Relaxed structures from a DFT study of Sc on Si's site next to vanadium (V, which isn't a vacancy) on Si's site in SiC (P63mc)

They can include metastable forms and reference structures, such as a clean host or a free molecule. Learned potentials proposed many of the starting structures, and made any amorphous part.

A periodic cell (C200ScSi198V, charge +1, net moment 1 μB), relaxed in HSE06:
400
Lattice="15.3638 0 0 -7.6819 13.3055 0 0 0 20.1123" pbc="T T T"
Si -1.537 2.662 -0.002
Si 1.537 2.661 -0.002
C 0.001 0 1.886
C 3.073 0 1.885
C 6.145 -0.001 1.886
C 9.22 0.001 1.882
C 12.29 0.001 1.882
C -1.537 2.662 1.884
C 1.537 2.661 1.886
C 4.608 2.661 1.886
C 7.683 2.662 1.884
C 10.755 2.662 1.884
C -3.073 5.322 1.884
C -0.001 5.323 1.883
C 3.073 5.324 1.881
C 6.146 5.323 1.882
C 9.219 5.322 1.884
C -4.609 7.983 1.884
C -1.536 7.983 1.883
C 1.537 7.984 1.883
C 4.609 7.984 1.882
C 7.682 7.983 1.882
C -6.146 10.646 1.886
C -3.072 10.645 1.886
C 0.001 10.644 1.881
C 3.072 10.645 1.882
C 6.144 10.644 1.88
Si -0.001 1.776 2.509
Si 3.072 1.772 2.512
Si 6.147 1.775 2.507
Si 9.219 1.774 2.51
Si 12.291 1.775 2.511
Si -1.536 4.436 2.511
Si 1.537 4.438 2.508
Si 4.609 4.439 2.505
Si 7.682 4.436 2.51
Si 10.755 4.435 2.511
Si -3.072 7.096 2.51
Si 0.001 7.096 2.51
Si 3.073 7.097 2.509
Si 6.145 7.097 2.508
Si 9.218 7.096 2.509
Si -4.609 9.756 2.507
Si -1.534 9.756 2.507
Si 1.537 9.757 2.509
Si 4.608 9.757 2.508
Si 7.678 9.756 2.504
Si -6.144 12.421 2.511
Si -3.075 12.419 2.511
Si 0.003 12.417 2.505
Si 3.073 12.418 2.509
Si 6.143 12.418 2.506
C -0.001 1.777 4.401
C 3.073 1.772 4.413
C 6.147 1.775 4.4
C 9.219 1.774 4.403
C 12.291 1.774 4.404
C -1.536 4.436 4.404
C 1.537 4.44 4.398
C 4.609 4.442 4.397
C 7.682 4.436 4.404
C 10.755 4.436 4.405
C -3.072 7.096 4.404
C 0.001 7.097 4.401
C 3.073 7.098 4.402
C 6.144 7.098 4.401
C 9.218 7.097 4.404
C -4.61 9.756 4.4
C -1.533 9.755 4.399
C 1.537 9.757 4.402
C 4.606 9.757 4.401
C 7.675 9.755 4.395
C -6.143 12.422 4.413
C -3.075 12.419 4.411
C 0.006 12.415 4.396
C 3.073 12.417 4.401
C 6.142 12.417 4.397
Si 3.074 0.001 5.038
Si 9.222 -0.001 5.019
Si 12.289 0 5.021
Si 15.356 0.003 5.011
Si -1.537 2.663 5.024
Si 1.533 2.67 5.015
Si 4.611 2.672 5.004
Si 7.684 2.662 5.02
Si 10.755 2.662 5.023
Si -3.072 5.322 5.024
Si 0 5.324 5.021
Si 3.072 5.326 5.02
Si 6.146 5.325 5.019
Si 9.219 5.322 5.023
Si -4.608 7.981 5.019
Si -1.534 7.981 5.02
Si 1.537 7.983 5.022
Si 4.607 7.984 5.021
Si 7.679 7.982 5.016
Si -3.067 10.637 5.009
Si 0.003 10.642 5.02
Si 3.072 10.644 5.021
Si 6.14 10.644 5.015
Si 9.21 10.639 5.001
Si -1.526 13.302 5.003
C 12.287 -0.001 6.908
C 15.349 0.001 6.891
C -1.537 2.663 6.912
C 1.534 2.678 6.895
C 4.612 2.684 6.889
C 7.683 2.662 6.91
C 10.754 2.661 6.911
C -3.072 5.323 6.911
C 0 5.326 6.908
C 3.073 5.326 6.909
C 6.146 5.329 6.907
C 9.218 5.324 6.912
C -4.606 7.982 6.911
C -1.532 7.98 6.907
C 1.537 7.984 6.91
C 4.608 7.984 6.91
C 7.677 7.982 6.907
C -3.062 10.631 6.896
C 0.001 10.642 6.91
C 3.071 10.643 6.91
C 6.138 10.643 6.906
C 9.199 10.635 6.888
C -1.514 13.296 6.889
C 1.541 13.303 6.906
C 3.074 -0.001 6.984
Si 1.483 0.922 7.534
Si 4.663 0.918 7.472
Si 7.697 0.888 7.53
Si 10.755 0.888 7.537
Si 13.815 0.89 7.54
Si 9.221 3.55 7.539
Si 12.29 3.549 7.54
Si -0.005 3.558 7.542
Si 3.069 3.555 7.532
Si 6.153 3.56 7.53
Si -1.535 6.208 7.539
Si 1.535 6.211 7.539
Si 4.608 6.212 7.538
Si 7.682 6.209 7.536
Si 10.756 6.205 7.539
Si -3.063 8.858 7.537
Si 0.002 8.867 7.538
Si 3.071 8.87 7.539
Si 6.141 8.87 7.536
Si 9.215 8.856 7.517
Si -4.614 11.474 7.494
Si -1.533 11.526 7.53
Si 1.537 11.53 7.537
Si 4.603 11.533 7.537
Si 7.666 11.541 7.508
C 4.916 1.062 9.327
C 7.718 0.894 9.426
C 10.748 0.89 9.43
C 13.78 0.894 9.433
C 1.355 0.992 9.37
C 3.067 3.549 9.43
C 12.285 3.55 9.432
C -0.02 3.583 9.434
C 6.17 3.577 9.425
C 9.221 3.552 9.432
C -1.537 6.207 9.432
C 1.535 6.212 9.433
C 4.606 6.211 9.433
C 7.681 6.207 9.431
C 10.758 6.199 9.432
C -3.047 8.832 9.431
C 9.21 8.798 9.416
C 0.003 8.867 9.433
C 3.07 8.87 9.432
C 6.137 8.868 9.432
C -4.609 11.261 9.352
C -1.54 11.527 9.431
C 1.535 11.529 9.432
C 4.598 11.531 9.432
C 7.634 11.563 9.401
Sc 3.117 0.019 9.905
V 9.191 10.617 10.032
Si 12.272 0 10.06
Si 15.321 0.039 10.059
Si 1.501 2.69 10.058
Si 4.625 2.742 10.082
Si 7.693 2.668 10.059
Si 10.754 2.662 10.056
Si 13.819 2.67 10.056
Si -3.068 5.318 10.057
Si -0.006 5.335 10.06
Si 3.067 5.33 10.058
Si 6.144 5.343 10.063
Si 9.22 5.321 10.057
Si -4.586 7.962 10.061
Si -1.519 7.963 10.06
Si 1.539 7.982 10.057
Si 4.599 7.982 10.057
Si 7.654 7.967 10.068
Si -3.037 10.578 10.078
Si 0.009 10.633 10.06
Si 3.068 10.639 10.058
Si 6.12 10.634 10.062
Si -1.458 13.284 10.085
Si 1.555 13.297 10.063
C 15.357 0.004 11.942
C -1.539 2.663 11.942
C 1.533 2.666 11.944
C 7.682 2.662 11.941
C 10.754 2.661 11.941
C -3.072 5.321 11.942
C 0 5.326 11.945
C 3.072 5.323 11.943
C 6.144 5.324 11.945
C 9.218 5.322 11.941
C -4.605 7.978 11.942
C -1.532 7.98 11.945
C 1.537 7.983 11.943
C 4.608 7.983 11.943
C 7.677 7.978 11.946
C -3.063 10.64 11.949
C 0.002 10.643 11.944
C 3.071 10.644 11.943
C 6.141 10.645 11.942
C 1.538 13.303 11.945
C 4.605 13.304 11.944
C 3.082 0.006 12.047
C 4.61 2.668 11.95
C -6.14 10.64 11.959
C -1.53 13.303 11.952
Si -0.003 1.78 12.576
Si 3.068 1.773 12.589
Si 6.149 1.777 12.577
Si 9.22 1.774 12.574
Si 12.29 1.775 12.573
Si -1.535 4.435 12.574
Si 1.534 4.437 12.577
Si 4.607 4.443 12.582
Si 7.682 4.436 12.574
Si 10.756 4.434 12.572
Si -3.066 7.09 12.576
Si 0.003 7.095 12.578
Si 3.071 7.097 12.575
Si 6.139 7.095 12.58
Si 9.219 7.093 12.574
Si -4.589 9.745 12.578
Si 7.664 9.747 12.576
Si -1.527 9.751 12.582
Si 1.539 9.754 12.576
Si 4.603 9.756 12.576
Si -6.137 12.447 12.58
Si -3.077 12.421 12.592
Si 0.008 12.414 12.583
Si 3.074 12.417 12.578
Si 6.142 12.422 12.575
C 0 1.775 14.466
C 3.073 1.788 14.479
C 6.144 1.774 14.465
C 9.218 1.774 14.463
C 12.291 1.774 14.463
C -1.536 4.435 14.464
C 1.536 4.438 14.466
C 4.61 4.438 14.468
C 7.682 4.435 14.463
C 10.755 4.435 14.462
C -3.071 7.095 14.464
C 0.001 7.096 14.467
C 3.073 7.097 14.464
C 6.145 7.096 14.466
C 9.219 7.096 14.462
C -4.607 9.757 14.465
C -1.533 9.754 14.468
C 1.537 9.757 14.465
C 4.609 9.757 14.464
C 7.681 9.756 14.462
C -6.157 12.414 14.473
C -3.06 12.411 14.48
C 0.003 12.417 14.468
C 3.073 12.418 14.466
C 6.143 12.418 14.463
Si 3.074 0.002 15.079
Si 9.22 0.001 15.088
Si 12.29 0.001 15.086
Si 15.36 0.001 15.09
Si -1.536 2.661 15.087
Si 1.536 2.665 15.092
Si 4.609 2.665 15.093
Si 7.682 2.661 15.087
Si 10.755 2.661 15.085
Si -3.072 5.321 15.086
Si 0 5.322 15.088
Si 3.071 5.323 15.089
Si 6.146 5.322 15.089
Si 9.219 5.321 15.085
Si -4.608 7.981 15.087
Si -1.534 7.981 15.089
Si 1.537 7.983 15.088
Si 4.608 7.983 15.088
Si 7.682 7.981 15.086
Si -6.147 10.645 15.087
Si -3.067 10.643 15.094
Si 0.003 10.643 15.09
Si 3.072 10.644 15.087
Si 6.143 10.646 15.086
Si -1.533 13.304 15.094
C -0.001 0.001 16.973
C 3.073 0 16.969
C 6.148 0.001 16.976
C 9.219 0.001 16.972
C 12.291 0.001 16.97
C -1.537 2.661 16.971
C 1.534 2.663 16.975
C 4.611 2.663 16.975
C 7.682 2.662 16.971
C 10.755 2.662 16.969
C -3.073 5.322 16.97
C 0 5.322 16.972
C 3.073 5.323 16.972
C 6.146 5.322 16.972
C 9.219 5.322 16.969
C -4.609 7.983 16.971
C -1.536 7.982 16.972
C 1.537 7.983 16.971
C 4.609 7.984 16.971
C 7.683 7.984 16.97
C -6.145 10.643 16.971
C -3.072 10.642 16.976
C 0.001 10.644 16.973
C 3.073 10.644 16.971
C 6.146 10.644 16.97
Si 1.537 0.887 17.599
Si 4.609 0.887 17.6
Si 7.683 0.888 17.602
Si 10.755 0.888 17.599
Si 13.827 0.888 17.601
Si -0.001 3.548 17.602
Si 3.073 3.548 17.601
Si 6.147 3.548 17.602
Si 9.219 3.548 17.598
Si 12.291 3.548 17.599
Si -1.537 6.208 17.6
Si 1.536 6.209 17.6
Si 4.609 6.209 17.599
Si 7.683 6.209 17.599
Si 10.755 6.208 17.599
Si -3.072 8.869 17.602
Si 0 8.87 17.6
Si 3.073 8.87 17.599
Si 6.146 8.87 17.598
Si 9.219 8.87 17.6
Si -4.609 11.532 17.599
Si -1.536 11.532 17.601
Si 1.537 11.532 17.6
Si 4.609 11.532 17.598
Si 7.683 11.532 17.599
C 1.537 0.887 19.491
C 4.609 0.887 19.491
C 7.682 0.888 19.492
C 10.755 0.888 19.489
C 13.828 0.888 19.491
C 0 3.548 19.492
C 3.073 3.549 19.491
C 6.146 3.548 19.492
C 9.219 3.549 19.49
C 12.291 3.548 19.49
C -1.537 6.209 19.49
C 1.536 6.209 19.49
C 4.61 6.21 19.489
C 7.683 6.209 19.489
C 10.755 6.209 19.49
C -3.073 8.87 19.492
C 0 8.87 19.49
C 3.073 8.871 19.49
C 6.146 8.87 19.488
C 9.219 8.871 19.491
C -4.609 11.532 19.491
C -1.536 11.531 19.491
C 1.537 11.532 19.49
C 4.609 11.532 19.489
C 7.682 11.532 19.49
Si 0 0 20.11
Si 3.073 0 20.109
Si 6.146 0 20.11
Si 9.219 0.001 20.109
Si 12.291 0.001 20.109
Si 4.609 2.661 20.11
Si 7.683 2.662 20.11
Si 10.755 2.662 20.11
Si -3.073 5.322 20.11
Si 0 5.322 20.11
Si 3.073 5.323 20.108
Si 6.146 5.323 20.109
Si 9.219 5.322 20.109
Si -4.609 7.983 20.11
Si -1.536 7.982 20.11
Si 1.537 7.983 20.109
Si 4.609 7.984 20.108
Si 7.682 7.983 20.108
Si -6.146 10.645 20.11
Si -3.073 10.645 20.11
Si 0.001 10.644 20.108
Si 3.073 10.645 20.109
Si 6.145 10.645 20.107

A periodic cell (C200ScSi198V), relaxed in HSE06:
400
Lattice="15.3638 0 0 -7.6819 13.3055 0 0 0 20.1123" pbc="T T T"
Si 6.145 0 -0.001
Si 7.682 2.662 -0.001
Si 9.218 5.322 -0.002
Si -4.609 7.983 -0.001
Si -3.073 10.645 -0.001
C -0.001 0 1.885
C 3.072 0 1.885
C 6.144 0 1.886
C 9.218 0.001 1.883
C 12.289 0.001 1.882
C 1.536 2.662 1.885
C 4.608 2.662 1.885
C 7.682 2.662 1.885
C 10.754 2.662 1.885
C 13.824 2.663 1.883
C -3.074 5.323 1.885
C -0.002 5.324 1.882
C 3.073 5.324 1.88
C 6.146 5.323 1.883
C 9.218 5.322 1.885
C -4.61 7.983 1.885
C -1.537 7.983 1.883
C 1.536 7.984 1.882
C 4.609 7.983 1.882
C 7.681 7.983 1.883
C -6.146 10.645 1.885
C -3.073 10.645 1.886
C 0.001 10.644 1.881
C 3.072 10.644 1.882
C 6.144 10.643 1.88
Si -0.004 1.776 2.503
Si 3.074 1.772 2.511
Si 6.147 1.775 2.512
Si 9.217 1.774 2.513
Si 12.289 1.775 2.511
Si -1.538 4.437 2.511
Si 1.536 4.44 2.503
Si 4.609 4.438 2.508
Si 7.682 4.436 2.513
Si 10.754 4.436 2.513
Si -3.073 7.097 2.513
Si 0 7.098 2.51
Si 3.072 7.098 2.51
Si 6.145 7.097 2.511
Si 9.218 7.096 2.513
Si -4.609 9.756 2.512
Si -1.535 9.757 2.509
Si 1.536 9.757 2.511
Si 4.608 9.757 2.51
Si 7.68 9.756 2.509
Si -6.144 12.418 2.511
Si -3.075 12.419 2.515
Si 0.001 12.417 2.509
Si 3.071 12.418 2.51
Si 6.141 12.416 2.503
C -0.005 1.777 4.397
C 3.072 1.773 4.409
C 6.146 1.775 4.403
C 9.217 1.774 4.405
C 12.289 1.774 4.405
C -1.538 4.436 4.405
C 1.535 4.444 4.395
C 4.608 4.44 4.398
C 7.681 4.435 4.405
C 10.754 4.436 4.406
C -3.073 7.097 4.405
C 0 7.098 4.402
C 3.072 7.098 4.402
C 6.144 7.097 4.402
C 9.218 7.097 4.405
C -4.61 9.757 4.403
C -1.532 9.756 4.398
C 1.537 9.757 4.403
C 4.607 9.757 4.402
C 7.678 9.756 4.398
C -6.145 12.419 4.409
C -3.075 12.42 4.412
C 0.003 12.416 4.398
C 3.071 12.417 4.402
C 6.137 12.415 4.395
Si 3.072 0 5.042
Si 12.285 0 5.023
Si 1.534 2.671 4.99
Si 4.613 2.669 5.019
Si 7.681 2.661 5.028
Si 10.752 2.662 5.027
Si 13.822 2.664 5.025
Si -3.075 5.324 5.027
Si -0.003 5.328 5.023
Si 3.075 5.327 5.022
Si 6.146 5.324 5.025
Si 9.217 5.323 5.028
Si -4.61 7.984 5.028
Si -1.536 7.984 5.024
Si 1.536 7.985 5.025
Si 4.609 7.984 5.024
Si 7.68 7.982 5.025
Si -3.067 10.638 5.02
Si 0.001 10.644 5.024
Si 3.072 10.644 5.025
Si 6.142 10.64 5.022
Si 9.213 10.637 5.019
Si -1.528 13.304 5.02
Si 1.536 13.304 5.024
Si 7.672 13.303 4.99
C 1.528 2.733 6.884
C 4.615 2.677 6.895
C 7.683 2.661 6.915
C 10.751 2.661 6.913
C 13.82 2.666 6.915
C -3.075 5.325 6.913
C -0.005 5.334 6.908
C 3.076 5.332 6.909
C 6.147 5.327 6.909
C 9.217 5.323 6.913
C -4.609 7.983 6.915
C -1.532 7.983 6.908
C 1.537 7.984 6.911
C 4.607 7.984 6.91
C 7.678 7.98 6.909
C -3.056 10.628 6.894
C 0.004 10.642 6.91
C 3.073 10.643 6.911
C 6.139 10.637 6.909
C 9.208 10.632 6.895
C -1.514 13.299 6.894
C 1.539 13.302 6.908
C 4.596 13.304 6.908
C 7.615 13.276 6.884
C -4.575 13.285 6.975
V 1.474 0.923 7.487
Si 4.676 0.917 7.549
Si 7.692 0.885 7.547
Si 10.747 0.887 7.543
Si 9.217 3.55 7.544
Si 3.096 3.564 7.543
Si 6.153 3.558 7.546
Si 12.28 3.554 7.544
Si -1.541 6.216 7.543
Si 1.536 6.214 7.543
Si 4.614 6.214 7.542
Si 7.681 6.21 7.543
Si 10.752 6.21 7.544
Si -3.066 8.862 7.547
Si 0.001 8.87 7.542
Si 3.072 8.871 7.542
Si 6.144 8.864 7.542
Si 9.214 8.859 7.546
Si -4.602 11.458 7.549
Si -1.533 11.529 7.54
Si 1.537 11.53 7.542
Si 4.605 11.529 7.543
Si 7.679 11.503 7.543
Si 13.792 0.898 7.553
Si -0.027 3.574 7.553
C 1.283 1.033 9.283
C 7.727 0.885 9.437
C 10.753 0.889 9.433
C 13.775 0.89 9.437
C 4.811 0.994 9.367
C -0.029 3.592 9.437
C 3.079 3.551 9.43
C 6.167 3.585 9.436
C 9.221 3.551 9.434
C 12.284 3.552 9.434
C -1.538 6.21 9.433
C 1.537 6.212 9.435
C 4.611 6.213 9.434
C 7.683 6.209 9.433
C 10.754 6.205 9.434
C -3.049 8.832 9.437
C 9.197 8.834 9.436
C 0.004 8.868 9.434
C 3.074 8.87 9.434
C 6.143 8.867 9.434
C -4.601 11.303 9.367
C -1.533 11.529 9.431
C 1.541 11.529 9.434
C 4.608 11.529 9.435
C 7.683 11.525 9.43
Sc 3.056 0.01 9.946
Si 1.508 2.73 10.043
Si 7.608 13.295 10.043
Si 6.187 0.01 10.052
Si 4.648 2.68 10.054
Si 7.688 2.662 10.055
Si 10.751 2.662 10.057
Si 13.813 2.669 10.061
Si -3.075 5.325 10.057
Si -0.009 5.346 10.063
Si 3.077 5.33 10.058
Si 6.154 5.335 10.06
Si 9.218 5.322 10.056
Si -4.607 7.977 10.055
Si -1.527 7.972 10.06
Si 1.539 7.986 10.057
Si 4.607 7.984 10.058
Si 7.675 7.969 10.06
Si -3.061 10.604 10.053
Si 0.002 10.643 10.056
Si 3.072 10.641 10.057
Si 6.141 10.637 10.058
Si 9.222 10.601 10.054
Si 1.551 13.303 10.06
Si 4.584 13.301 10.063
C 0.001 0 11.929
C -1.538 2.662 11.942
C 1.537 2.66 11.929
C 4.612 2.664 11.943
C 7.683 2.661 11.942
C 10.754 2.661 11.942
C -3.073 5.323 11.942
C 0 5.327 11.946
C 3.074 5.323 11.942
C 6.146 5.326 11.945
C 9.218 5.322 11.942
C -4.609 7.982 11.942
C -1.532 7.981 11.946
C 1.538 7.983 11.943
C 4.609 7.983 11.943
C 7.679 7.981 11.945
C -3.069 10.641 11.944
C 0.002 10.643 11.943
C 3.074 10.643 11.943
C 6.146 10.643 11.942
C 9.217 10.64 11.943
C -1.531 13.304 11.944
C 1.541 13.303 11.946
C 4.605 13.303 11.946
C 3.071 0.001 12.087
Si 0.001 1.773 12.565
Si 3.078 1.766 12.588
Si 6.146 1.771 12.571
Si 9.218 1.773 12.571
Si 12.289 1.773 12.572
Si -1.537 4.437 12.572
Si 1.537 4.437 12.57
Si 4.612 4.434 12.573
Si 7.682 4.435 12.571
Si 10.754 4.435 12.57
Si -3.072 7.098 12.571
Si 0.002 7.099 12.577
Si 3.073 7.097 12.572
Si 6.145 7.096 12.576
Si 9.219 7.097 12.571
Si -4.607 9.759 12.571
Si -1.536 9.757 12.573
Si 1.536 9.757 12.572
Si 4.609 9.756 12.572
Si 7.685 9.755 12.573
Si -6.136 12.418 12.588
Si -3.076 12.42 12.586
Si 0 12.418 12.573
Si 3.071 12.416 12.577
Si 6.145 12.417 12.57
C 0.002 1.773 14.459
C 3.073 1.792 14.482
C 6.145 1.773 14.466
C 9.219 1.774 14.463
C 12.291 1.774 14.463
C -1.536 4.435 14.463
C 1.536 4.436 14.461
C 4.611 4.438 14.465
C 7.682 4.435 14.463
C 10.755 4.435 14.462
C -3.072 7.096 14.463
C 0.001 7.096 14.466
C 3.073 7.096 14.464
C 6.145 7.096 14.466
C 9.219 7.096 14.463
C -4.609 9.758 14.466
C -1.534 9.755 14.466
C 1.537 9.757 14.464
C 4.609 9.757 14.464
C 7.68 9.755 14.465
C -6.161 12.409 14.482
C -3.058 12.41 14.483
C 0.004 12.417 14.466
C 3.073 12.417 14.466
C 6.145 12.419 14.461
Si 3.073 0 15.071
Si 9.218 0 15.085
Si 12.291 0 15.083
Si -1.535 2.66 15.082
Si 1.537 2.664 15.089
Si 4.61 2.665 15.09
Si 7.681 2.66 15.084
Si 10.754 2.661 15.083
Si -3.073 5.323 15.083
Si 0 5.322 15.083
Si 3.074 5.322 15.083
Si 6.146 5.322 15.084
Si 9.218 5.322 15.083
Si -4.609 7.985 15.084
Si -1.536 7.983 15.085
Si 1.537 7.984 15.085
Si 4.609 7.983 15.084
Si 7.682 7.982 15.084
Si -3.069 10.643 15.09
Si 0.001 10.644 15.085
Si 3.073 10.644 15.085
Si 6.146 10.644 15.083
Si 9.216 10.642 15.09
Si -1.533 13.303 15.09
Si 7.68 13.303 15.089
C 3.073 0 16.967
C 6.148 0.001 16.976
C 9.219 0.001 16.971
C 12.291 0 16.97
C 15.361 0.002 16.975
C -1.537 2.661 16.969
C 1.533 2.663 16.975
C 4.612 2.663 16.976
C 7.683 2.661 16.971
C 10.755 2.661 16.969
C -3.073 5.322 16.969
C 0 5.322 16.97
C 3.072 5.322 16.97
C 6.146 5.322 16.971
C 9.219 5.322 16.97
C -4.609 7.982 16.971
C -1.537 7.983 16.971
C 1.537 7.983 16.97
C 4.609 7.983 16.97
C 7.683 7.983 16.971
C -3.072 10.641 16.976
C 0 10.644 16.971
C 3.073 10.644 16.97
C 6.146 10.645 16.97
C 9.218 10.641 16.976
Si 1.537 0.886 17.597
Si 4.608 0.886 17.597
Si 7.682 0.888 17.601
Si 10.754 0.887 17.597
Si 13.827 0.888 17.599
Si -0.001 3.548 17.599
Si 3.073 3.548 17.598
Si 6.147 3.548 17.6
Si 9.218 3.548 17.598
Si 12.291 3.548 17.596
Si -1.537 6.209 17.597
Si 1.536 6.209 17.597
Si 4.61 6.209 17.597
Si 7.682 6.209 17.598
Si 10.755 6.209 17.598
Si -3.073 8.87 17.601
Si 0 8.87 17.598
Si 3.073 8.87 17.598
Si 6.146 8.87 17.597
Si 9.219 8.869 17.6
Si -4.609 11.532 17.597
Si -1.537 11.532 17.6
Si 1.536 11.532 17.598
Si 4.609 11.532 17.597
Si 7.682 11.532 17.598
C 1.536 0.887 19.491
C 4.609 0.887 19.491
C 7.682 0.888 19.493
C 10.754 0.888 19.489
C 13.826 0.888 19.491
C -0.001 3.549 19.491
C 3.073 3.549 19.491
C 6.146 3.548 19.492
C 9.218 3.549 19.49
C 12.29 3.549 19.489
C -1.537 6.209 19.489
C 1.536 6.209 19.489
C 4.609 6.209 19.489
C 7.682 6.209 19.49
C 10.754 6.209 19.49
C -3.073 8.87 19.493
C 0 8.87 19.489
C 3.073 8.87 19.489
C 6.146 8.87 19.489
C 9.218 8.87 19.492
C -4.609 11.532 19.491
C -1.536 11.531 19.492
C 1.536 11.532 19.489
C 4.609 11.532 19.489
C 7.681 11.531 19.491
Si 0 0 20.108
Si 3.073 0 20.109
Si 9.218 0.001 20.11
Si 12.29 0.001 20.108
Si -1.538 2.662 20.109
Si 1.536 2.661 20.108
Si 4.609 2.661 20.11
Si 10.754 2.662 20.11
Si -3.074 5.323 20.11
Si -0.001 5.323 20.108
Si 3.073 5.323 20.107
Si 6.146 5.323 20.11
Si -1.537 7.983 20.11
Si 1.536 7.984 20.109
Si 4.609 7.983 20.108
Si 7.682 7.983 20.11
Si -6.145 10.644 20.11
Si 0 10.644 20.109
Si 3.072 10.645 20.109
Si 6.145 10.644 20.107
